First-principles data

Calculations on a Zn atom (bonded to 4 O; 3.44 Å from the defect) at an O vacancy (charge +2; the missing O was bonded to 4 Zn; nearest metals Zn at 2.3 Å, Zn at 2.4 Å, Zn at 2.6 Å, Zn at 3.3 Å and Zn at 3.4 Å) in amorphous Ga-Zn oxide (Ga:Zn = 1:5) with r2SCAN (remark: not checked against measurements; a learned potential made the glass; without the cell's charged background, about 0.2 eV higher per unit of positive charge; with the core hole its sign may differ) yield an initial-state chemical shift of the Zn 1s binding energy from its mean in the defect-free film of 0.39 eV and an initial-state ΔBE(Zn 1s) vs. the same atom without the defect of 0.10 eV.